{"compound": "SrPd2As2 (100)", "space_group": "No. 139", "system": "6.5 Å slab", "method": "DFT-PBEsol", "workfunction [eV]": 3.9}
{"compound": "Pb4SSe2Te", "space_group": "No. 8", "system": "nanosheet, thickness 1 layer", "method": "rev-vdW-DF2", "avg. NN distance r_NN [Å]": 2.831, "out-of-plane distance between the outermost atoms [Å]": 3.178, "unit-cell edge length a [Å]": 4.402, "cell length b [Å]": 8.841}
{"compound": "CaBiS2F", "space_group": "No. 129", "system": "nanosheet, 2-layer-thick film", "method": "PBE+D3", "remark": "doubtful: the k-points may have missed a band edge, or a crossing of bands", "E_vac − E_CBM [eV]": 4.4}
{"compound": "Al2SeS", "system": "sheet", "method": "PBE+D3(BJ)", "remark": "doubtful", "ionisation energy [eV]": 6.1}
{"compound": "diamond cubic Si", "space_group": "Fd-3m", "system": "(001) surface, 12.2 Å film, hydrogen-capped", "method": "DFT-PBEsol", "ionisation energy [eV]": 4.9}
{"compound": "Y2C2IBr", "system": "chlorine replacing bromine (Cl(Br)) in a sheet, 1 of 4 replaced", "method": "DFT (LDA)", "substitutional energy [eV]": -0.3}
{"compound": "Ga2AlN3", "space_group": "No. 8", "system": "carbon replacing nitrogen (C(N)) (site 4 of 6), doped with 5.56% carbon", "method": "DFT-PBE", "unit-cell edge length a [Å]": 11.79, "cell length b [Å]": 3.188, "lattice parameter c [Å]": 7.592, "mean dopant–neighbour distance over the 4 closest atoms [Å]": 1.972, "lattice volume change on a per-atom basis [%]": 0.746}
{"compound": "WMoS4", "space_group": "No. 187", "system": "tantalum replacing tungsten (Ta(W)), 1 of 4 replaced", "method": "PET-OMat-S+D3(BJ) (machine-learned potential)", "substitutional energy [eV]": -0.8}
{"compound": "MgO (magnesium oxide)", "system": "(001)-oriented film, ~8 Å thick, outermost Mg replaced by Ni", "method": "DFT-r2SCAN", "ionisation energy [eV]": 4.3}
{"compound": "La3In4I", "space_group": "No. 140", "method": "MACE-MPA-0 (machine-learned potential)", "mean atomic volume [Å³/atom]": 30}
{"compound": "SnS2 (tin disulfide)", "space_group": "No. 205", "method": "DFT-PBE", "ΔH_f [eV atom⁻¹]": -0.1, "lab value": "SnS2 (P-3m1): formation enthalpy -167 kJ/mol (298 K)"}
{"compound": "hexagonal lanthana (0001)", "system": "6.2 Å slab", "method": "PBE+D3(BJ)", "ionisation energy [eV]": 5.6}